monoclinic HfO2 (P21/c), F on O's site next to Sc on Hf's site, charge -1, spin 1/2, on the O site with 3 Hf at a mean 2.08 Å, about C1 symmetry, nucleus: O with 4 Hf at 2.12 to 2.28 Å, 2.13 Å from the atom with the most spin | DD-PBE0 on HSE06 geometries | isotropic ¹⁷O hyperfine coupling a: -4.15 MHz | axial ¹⁷O hyperfine coupling b (A∥ = a + 2b): -7.06 MHz | quadrupole coupling eQVzz/h of ¹⁷O: 0.38 MHz | net spin on the atom (in its Voronoi cell): 0.089 electrons
corundum (alumina), Ga–C complex (Ga_Al–C_Al), charge 0, spin 1/2, about C1 symmetry, nucleus: O with 4 Al at 1.84 to 1.97 Å, 2.57 Å from the atom with the most spin | HSE06 (remark: this charge is never the stable one) | isotropic ¹⁷O hyperfine coupling a: -6.51 MHz | axial ¹⁷O hyperfine coupling b (A∥ = a + 2b): -2.71 MHz | quadrupole coupling eQVzz/h of ¹⁷O: 2.61 MHz | field-gradient asymmetry η: 0.50 | net spin on the atom (in its Voronoi cell): 0.017 electrons | net s spin on the atom (in its PAW sphere): 0.001 electrons
monoclinic ZrO2 (P21/c), S on O's site, charge +3, spin 1/2, on the O site with 3 Zr at a mean 2.09 Å, about C1 symmetry, nucleus: O with 4 Zr at 2.12 to 2.31 Å, 2.89 Å from the atom with the most spin | r²SCAN on HSE06 geometries (remark: this charge is never the stable one; in a test radical the isotropic part was over 25% off the all-electron value) | isotropic ¹⁷O hyperfine coupling a: -6.91 MHz | axial ¹⁷O hyperfine coupling b (A∥ = a + 2b): -4.04 MHz